Y4Se2S in R-3m, (10-17) surface, ending in Y2Se over S by r2SCAN+rVV10 => directionally averaged tensile surface stress 1.1 N/m
SrSn2As2 in R-3m, (01-15) surface, SnAs-terminated, with Sr beneath by r2SCAN+rVV10 => directionally averaged tensile surface stress 0.3 N/m
Ta5S8 in C2/m, (001) surface, TaS-terminated, with S beneath by r2SCAN+rVV10 => directionally averaged tensile surface stress 0.8 N/m
KYbS2 in R-3m, (10-14) surface, S-terminated, with KYb beneath by r²SCAN => directionally averaged tensile surface stress 0.7 N/m
Eu2SiN3 in Cmce, (001) surface, ending in N over Eu by r²SCAN => directionally averaged tensile surface stress 1.7 N/m
Cr2Al in I4/mmm, (110) surface, Cr2Al-terminated, with Cr2Al beneath by r²SCAN => directionally averaged tensile surface stress -0.9 N/m
beta-MoB2 in R-3m, (10-11) surface, ending in B over B and Mo by r²SCAN => directionally averaged tensile surface stress 2.3 N/m
CoPd5 in Cmmm, (131) surface, CoPd5-terminated, with CoPd5 beneath by r²SCAN => directionally averaged tensile surface stress 2.1 N/m